Calculated properties

Q: What does DFT-r2SCAN give for Ba2Au2HgH6 (C2/m)?
A: The mean Bader basin volume V_Bader of Ba is 27.6 Å³, the mean Bader basin volume V_Bader of Au is 28.6 Å³, the mean Bader basin volume V_Bader of Hg is 34.3 Å³ and the mean Bader basin volume V_Bader of H is 8.3 Å³.

Task: estimate the DFT-r2SCAN result for Mn2Pd3Au4 (C2/m).
Answer: mean Bader basin volume V_Bader of Mn 11.0 Å³, mean Bader basin volume V_Bader of Pd 16.2 Å³ and mean Bader basin volume V_Bader of Au 18.4 Å³

Q: What does DFT-r2SCAN give for Pd2BiSb (P-6m2)?
A: The mean Bader basin volume V_Bader of Pd is 19.1 Å³, the mean Bader basin volume V_Bader of Bi is 24.5 Å³ and the mean Bader basin volume V_Bader of Sb is 23.9 Å³.

Task: estimate the r2SCAN+rVV10 result for AgHg2PaI6 (P-3m1).
Answer: mean Bader basin volume V_Bader of Ag 19.6 Å³, mean Bader basin volume V_Bader of Hg 44.9 Å³, mean Bader basin volume V_Bader of Pa 20.4 Å³ and mean Bader basin volume V_Bader of I 45.2 Å³

Task: estimate the r2SCAN+U+rVV10 result for Li4TlMn3Cl12 (P1).
Answer: mean Bader basin volume V_Bader of Li 3.6 Å³, mean Bader basin volume V_Bader of Tl 33.0 Å³, mean Bader basin volume V_Bader of Mn 10.7 Å³ and mean Bader basin volume V_Bader of Cl 29.9 Å³

Task: estimate the DFT-r2SCAN result for MgAg3Al (P21/c).
Answer: mean Bader basin volume V_Bader of Mg 6.0 Å³, mean Bader basin volume V_Bader of Ag 21.5 Å³ and mean Bader basin volume V_Bader of Al 14.6 Å³

Q: What does DFT-r2SCAN give for YTi2Rh3 (P4/mmm)?
A: The mean Bader basin volume V_Bader of Y is 15.2 Å³, the mean Bader basin volume V_Bader of Ti is 9.3 Å³ and the mean Bader basin volume V_Bader of Rh is 21.7 Å³.

Task: estimate the r2SCAN+rVV10 result for Ta4MoS10 (Cm).
Answer: mean Bader basin volume V_Bader of Ta 12.4 Å³, mean Bader basin volume V_Bader of Mo 13.1 Å³ and mean Bader basin volume V_Bader of S 22.6 Å³